Computed values

Compound, Symmetry, Case, Functional, Remark, Result
Te11Se, C2, -1% biaxial strain in the (001) plane, DFT-PBEsol, doubtful, strain energy 1.049 meV/atom
Mg2AsCl, "R3m, no. 160", "biaxially strained by +3% in the (0001) plane, cell otherwise fixed", PET-OMat-S+D3(BJ) (machine-learned potential), -, strain energy 14.72 meV/atom; direction-averaged in-plane stress σ_ip (positive for tension) 2.910 GPa
rutile GeO2, "P42/mnm, no. 136", ε_biax = +1% in the (001) plane, revTPSS, -, strain energy -0.959 meV/atom; direction-averaged in-plane stress σ_ip (positive for tension) 3.681 GPa
In2Ga2N3As, Pm, +1.5% uniaxial strain along [100], SCAN, -, strain energy 2.271 meV/atom; uniaxial stress (tension positive) 3.200 GPa
ilmenite-type ZnSiO3, -, -1.5% [1-100] uniaxial strain, rigid-ion Morse (force field), -, strain energy 1.607 meV/atom; uniaxial stress (tension positive) -4.020 GPa
Ba2ZrTiO6, "Pmm2, no. 25", -1.6% [100] uniaxial strain, DFT-PBEsol, -, strain energy 3.191 meV/atom; uniaxial stress (tension positive) -4.473 GPa
In6Se7, P21/m, +1% uniaxial strain along [100], SevenNet-0 (machine-learned potential), -, strain energy 0.322 meV/atom; uniaxial stress (tension positive) 0.375 GPa
HfPtS2Se2, "Pm, no. 6", "+4.5% shear, axes [010] and [100]", DFT (LDA), -, strain energy 1.783 meV/atom; shear component of the stress tensor 0.618 GPa
CuBiSCl2, "Cmcm, no. 63", -2% [010] uniaxial strain, DFT-PBE, -, strain energy 0.869 meV/atom; uniaxial stress (tension positive) -0.516 GPa
cubic perovskite BaZrO3, -, +1.5% [001] uniaxial strain, rigid-ion Morse (force field), -, strain energy 3.360 meV/atom; uniaxial stress (tension positive) 4.727 GPa
Cd2AsCl, "P3m1, no. 156", ε_biax = -2.4% in the (0001) plane, CHGNet 0.3.0 (machine-learned potential), -, strain energy 4.102 meV/atom; direction-averaged in-plane stress σ_ip (positive for tension) -0.777 GPa
ScZnInO4, "R3m, no. 160", ε_biax = +0.75% in the (11-20) plane, MACE-MPA-0 (machine-learned potential), -, strain energy 0.894 meV/atom; direction-averaged in-plane stress σ_ip (positive for tension) 1.455 GPa
TiSn3S7Se, "P3m1, no. 156", -0.8% [1-100] uniaxial strain, PET-OMat-S+D3(BJ) (machine-learned potential), -, strain energy 0.511 meV/atom; uniaxial stress (tension positive) -0.926 GPa
ZrMoS4, -, "two-dimensional (2D) nanosheet, +3.6% in-plane biaxial strain", optB88-vdW, -, strain energy 33.34 meV/atom; avg. in-plane σ_2D (tension > 0) 4.124 N/m
Cu2O, "Pn-3m, no. 224", "biaxially strained by +2.4% in the (111) plane, cell otherwise fixed", SevenNet-0+D3(BJ) (machine-learned potential), -, strain energy 9.871 meV/atom; direction-averaged in-plane stress σ_ip (positive for tension) 4.940 GPa
Bi5SbSe6, "P3m1, no. 156", "+6.75% shear, axes [1-100] and [0001]", PET-OMat-S+D3(BJ) (machine-learned potential), -, strain energy 12.62 meV/atom; shear component of the stress tensor 2.097 GPa
GaAlP2, "P3m1, no. 156", -3% [11-20] uniaxial strain, PET-OMat-S+D3(BJ) (machine-learned potential), -, strain energy 7.876 meV/atom; uniaxial stress (tension positive) -4.191 GPa
L10 NiZn, P4/mmm, +2% biaxial strain in the (001) plane, PET-MAD-S 1.6 (machine-learned potential), -, strain energy 2.191 meV/atom; direction-averaged in-plane stress σ_ip (positive for tension) 1.318 GPa
cubic KTaO3, -, ε_biax = -0.8% in the (001) plane, MACE-MPA-0 (machine-learned potential), -, strain energy 2.254 meV/atom; direction-averaged in-plane stress σ_ip (positive for tension) -3.518 GPa
K2SnBr6, "P21/c, no. 14", "biaxially strained by -1.5% in the (001) plane, cell otherwise fixed", DFT-r2SCAN, -, strain energy 1.379 meV/atom; direction-averaged in-plane stress σ_ip (positive for tension) -0.393 GPa
La3Ag3Si2Ge, "P-6, no. 174", ε_biax = +1% in the (0001) plane, DFT-r2SCAN, -, strain energy 1.570 meV/atom; direction-averaged in-plane stress σ_ip (positive for tension) 1.111 GPa
NiSi2, "Fm-3m, no. 225", -3% [001] uniaxial strain, GFN1-xTB (tight binding), -, strain energy -0.192 meV/atom; uniaxial stress (tension positive) -0.248 GPa
NiPdRh4S8, "F-43m, no. 216", ε_biax = -2.4% in the (001) plane, PET-OMat-S (machine-learned potential), -, strain energy 9.415 meV/atom; direction-averaged in-plane stress σ_ip (positive for tension) -4.247 GPa
LiBiCl6, "R-3, no. 148", +1% [0001] uniaxial strain, DFT-PBEsol, -, strain energy 0.118 meV/atom; uniaxial stress (tension positive) 0.264 GPa